DFT results

When substitutional F_O defect at the (010) 180° domain wall of Pca2_1 HfO₂ (no sign change of the tetragonal X_2⁻ mode, polar layers in register, net charge +1, defect at fractional position (0.25, 0.75, 0.25) of the nonpolar parent, O site with CN = 3, wall area 53 Å² per defect) is calculated with HSE06 on r2SCAN+rVV10 geometries (remark: not checked against measurements; uncorrected for its images' field, which can attract the wall), the defect–wall interaction energy, with attraction counted as positive is 0.000 eV and the absolute value of the defect energy difference between the two domains is 0.009 eV.
When polar orthorhombic Pca2₁ Hf₀.₅Zr₀.₅O₂ with an O vacancy at the 180° domain wall on (010) (with the tetragonal pattern reversed and the polar layers in register, which is locally Pbca, cations ordered in planes that alternate along c, at +1% biaxial strain across the polar axis, charge +2, defect at (0.25, 0.25, 0.25) of the non-polar parent's cell, 4-fold O site, one defect per 53 Å² of wall) is calculated with PBEsol on r2SCAN+rVV10 geometries (remark: not checked against measurements; uncorrected for its images' field, which can attract the wall), the defect–wall interaction energy, with attraction counted as positive is 0.001 eV and the absolute value of the defect energy difference between the two domains is 0.073 eV.